Task: estimate the HISS + one-dimensional multiphonon theory with HSE06 coupling result for Ti<sub>i</sub> in 4H-SiC (total magnetic moment 1 μB for q = +3 and 2 μB for q = +2) (remark: the carrier changes its orbital on the way; from an extrapolated curve; the repulsion is overstated; such values missed their lab check badly, and real capture can be far faster).
Answer: direct multiphonon capture cross-section at 300 K (hole capture at charge +2) 5.1e-21 cm²

Q: What does HISS + one-dimensional multiphonon theory with HSE06 coupling give for Y<sub>Hf</sub> in monoclinic HfO<sub>2</sub> (total magnetic moment 2 μB for q = +1 and 1 μB for q = 0) (remark: the same atoms are lower as another defect; the carrier changes its orbital on the way; the host also self-traps holes; from an extrapolated curve; such values missed their lab check badly, and real capture can be far faster)?
A: The direct multiphonon capture cross-section at 300 K (hole capture at charge 0) is 1.3e-15 cm².

Task: estimate the HISS + one-dimensional multiphonon theory with HSE06 coupling result for As<sub>N</sub> in β-Si<sub>3</sub>N<sub>4</sub> (N site type: 3 × Si at mean 1.74 Å, spin polarization 1 μB at q = +1 and 0 μB at q = 0, metastable minimum used for q = +1) (remark: one charge is never the lowest (negative U); such values missed their lab check badly, and real capture can be far faster).
Answer: direct multiphonon capture cross-section at 300 K (hole capture at charge 0) 3.1e-16 cm²

Task: estimate the r2SCAN + one-dimensional multiphonon theory with HSE06 coupling result for N<sub>i</sub> in monoclinic InGaZnO<sub>4</sub> (P2/m) (no cation disorder, net spin moment per supercell 0 μB in charge state +3 and 1 μB in charge state +2) (remark: a lower electronic state was found; an unsure charge correction; from an extrapolated curve; other routes probably dominate; depends on where the coupling is taken; such values missed their lab check badly, and real capture can be far faster).
Answer: direct multiphonon capture cross-section at 300 K (electron capture at charge +3) 6.9e-17 cm²